{"formula": "Ba-Ca-La-Ir compound BaCa2LaIr", "sg": "P4/mmm", "xc": "MS-B86bl", "remark": "doubtful: it includes the strain energy of another functional's geometry", "ΔE_f [eV/atom]": -0.20}
{"formula": "Zn-La-Y-Al compound ZnLaYAl", "sg": "F-43m", "xc": "RPA@r2SCAN", "ΔE_f [eV/atom]": -0.38}
{"formula": "Sr2PdZn", "sg": "R3m", "xc": "r2SCAN+SOC", "ΔE_f [eV/atom]": -0.48}
{"formula": "IrBaSiO6", "sg": "P312", "xc": "DFT (PBEsol)", "remark": "doubtful", "ΔE_f [eV/atom]": -1.94}
{"formula": "Mn-Pt-Co-Ni compound MnPtCoNi5", "sg": "P4/mmm", "xc": "DFT (r2SCAN)", "ΔE_f [eV/atom]": -0.12}
{"formula": "Ru-Ni-Al compound Ru4NiAl5", "sg": "P4/mmm", "xc": "hybrid DFT (HSE06)", "remark": "doubtful: it includes the strain energy of another functional's geometry", "ΔE_f [eV/atom]": -0.83}
{"formula": "Hf-Pd-Cu-In compound HfPdCuIn", "sg": "F-43m", "xc": "hybrid DFT (HSE06)", "ΔE_f [eV/atom]": -0.57}
{"formula": "TiV3Mo2Ru2N4", "sg": "C2", "xc": "PET-MAD-S 1.6 (machine-learned potential)", "ΔE_f [eV/atom]": -0.62}
{"formula": "Ag-Cu-In compound Ag3Cu2In", "sg": "P-6m2", "xc": "DFT (PBEsol)", "ΔE_f [eV/atom]": 0.13}
{"formula": "Hg3Cd3SeTe5", "sg": "Pmm2", "xc": "r2SCAN+D4", "ΔE_f [eV/atom]": -0.37}
{"formula": "In3AlPAs3", "sg": "P3m1", "xc": "DFT (LDA)", "ΔE_f [eV/atom]": -0.25}
{"formula": "Cu-Ag compound Cu3Ag", "sg": "I4/mmm", "xc": "RPA@r2SCAN", "ΔE_f [eV/atom]": 0.07}